At the rev-vdW-DF2 level, NO on the (0001) surface of ruthenium precovered with 5.9 chlorine atoms per nm² (1.02 nm² surface supercell) shows a shortest N-Ru distance (adsorbate N, surface Ru) of 1.76 Å and a N-O bond length of the adsorbed species of 1.17 Å.
According to r²SCAN, a Si vacancy near the SiO$_{2}$/Si(111) interface (depth 3.8 Å in Si (interface 2), site coordinated by 4 Si) (remark: one site in one model; shallow levels aren't counted; a nearby site is lower; a lower state of another sort isn't counted; includes a wider rearrangement of the stack; the defect moves or rebonds away from this site) has a most stable charge state over the full Si bandgap of 0.00 e.
At the PBEsol level, the band of the O-H stretch of hydrogen-bonded OH bonded to Si (2 modes per cell) at the reacting site before the step Hf-O-H* + AlMe3 → Hf-O-AlMe2* + CH4 (earlier: HfCl4 binds at O-H and loses Cl as HCl, then H2O replaces the grafted group's Cl with OH, releasing HCl (three times)) on α-cristobalite SiO2(101) with 4.9 single silanols per nm² (1.6 nm² cell) (remark: not checked against measurements; rough, from few k-points) shows an integrated IR absorption intensity per cell, summed over both in-plane polarisations of 3500 km/mol.
At the rev-vdW-DF2 level, Mg₁/h-BN monolayer (single adatom) (remark: the same calculation in r2SCAN+rVV10 missed its lab check on metal adatoms) shows an E$_{ad}$, free-atom reference (negative for exothermic adsorption) of -0.149 eV.
At the DD-r²SCAN level, interstitial W in monoclinic HfO2 (P21/c) (net spin 1 μB at charge +5 and 0 μB at charge +4) (remark: the spin is unsure; an unsure charge correction; such values missed their lab check) shows a spectral width of the emission at T = 0 K (e⁻ capture, initial q = +5) of 0.50 eV.
According to PBEsol on r²SCAN geometries, an extra Ir atom in amorphous ZrSiO4 (charge +1, Fermi level at mid-gap, mean over cells' lowest sites) (remark: not checked against measurements; a learned potential made the glass) has a solution energy relative to bulk Ir of 2.80 eV and a solution energy relative to an isolated Ir atom of -5.58 eV.
At the binary-encounter-Bethe (BEB) theory on G0W0 levels//ωB97X-D3(BJ) level, gaseous ClF5 (name: chlorine pentafluoride) (remark: not checked against measurements) shows a total EI cross section (15 eV) of 0.0564 Å², a total EI cross section (20 eV) of 1.02 Å², a total EI cross section (30 eV) of 3.59 Å², a total EI cross section (50 eV) of 6.69 Å², a total EI cross section (70 eV) of 8.09 Å² and a total EI cross section (100 eV) of 8.80 Å².
According to ωB97X-D3(BJ), gaseous Hf(NHMe)(NMe2)3⁺ (doublet, cation of: tris(dimethylamido)(methylamido)hafnium) has a net atomic charge of hafnium in the Hirshfeld scheme of 0.74 e, a Hirshfeld charge on the methylamide ligand of -0.08 e, a Hirshfeld charge of the most electron-rich dimethylamido ligand of -0.03 e, a most positive Hirshfeld fragment charge of a dimethylamido (NMe2) ligand of 0.40 e, an integrated spin density on the Hf atom (Hirshfeld partitioning) of 0.00 and a Hirshfeld-partitioned spin population on N(H)CH3 of 0.01.
According to r²SCAN ΔSCF on r²SCAN+rVV10 geometries, a surface Co atom (bonded to 7 Si, and to Ta of the adsorbate; 0.4 Å below the adsorbate-free surface's top heavy atom) beside intact adsorbed TaF5 on bare CoSi2(111), ending in a Si-Co-Si trilayer (coverage 0.91 per nm²) (remark: its lab check passed, but had no case like this; partly dissociated, with a bond stretched by over 18%; its calibration, in a metal, may not carry over) has a Co 2p3/2 core-level binding energy (CLBE, Fermi-level reference, aligned to one measured peak) of 778.93 eV.
At the PBEsol on r²SCAN geometries level, Mg solute in iridium monosilicide (Pnma) (chemical potentials bounded by the elemental phases or spontaneous vacancy formation, competing compounds not considered) (remark: the same calculation in r2SCAN missed its lab check; this route is in doubt) shows an equilibrium E$_{a}$ for Si-vacancy-assisted diffusion from the ground-state site, Ir-rich of 3.21 eV and an activation energy for Si-vacancy-mediated diffusion at equilibrium under Si-rich conditions, referenced to the most stable site of 6.98 eV.
At the LAK on r²SCAN geometries level, an O atom (bonded to 2 In and 2 Zn; 3.59 Å from the defect) at an O vacancy (charge 0; the missing O was bonded to 3 In and 1 Zn; nearest metals In at 2.2 Å, In at 2.3 Å, Zn at 2.4 Å, Zn at 3.2 Å and Zn at 3.2 Å) in amorphous In-Ga-Zn oxide (In:Ga:Zn = 2:1:3) (remark: such values missed their lab check; a learned potential made the glass; it may ionize in a larger cell; includes a lasting rearrangement of the glass; the sign means little, as η is near 1) shows a C_Q (e²qQ/h) of ¹⁷O of 3.24 MHz.
At the r²SCAN+rVV10//rev-vdW-DF2 level, Cu(Me-amd) adsorbed on Al-terminated θ-CuAl2(001) precovered with 16.4 H per nm² (1.46 nm² cell, Me-amd: N,N'-dimethylacetamidinate) (remark: the same calculation in rev-vdW-DF2 missed its lab check on clean surfaces; the surface itself rearranges; the layer rearranges into a higher form than its reference, and a lower one may exist; an adsorbed state may be short-lived; it may split as it lands; the search may have missed a lower arrangement of the layer; may include a further rebuilding of the surface) shows an adsorption energy E$_{ads}$ (negative = bound) of -4.97 eV and a ΔE$_{ads}$ relative to the clean surface (positive = weaker adsorption) of -0.14 eV.